Computed values

With HSE06 ΔSCF on r2SCAN+rVV10 geometries, we obtain for a surface Al atom (bonded to 3 O, and to C of the adsorbate; 0.6 Å above the adsorbate-free surface's top heavy atom) beside reacted GaEt3 (split into C4H10Ga (on Al and O) and C2H5 (on Al)) on clean α-Al<sub>2</sub>O<sub>3</sub>(0001) surface (θ = 0.73 nm⁻²) (remark: its lab check passed, but had no case like this; its calibration, in a metal, may not carry over; other products may be lower) a core-level Al 2p3/2 binding energy (from the vacuum level of the adsorbate-free surface, calibrated to one measured line) of 77.56 eV.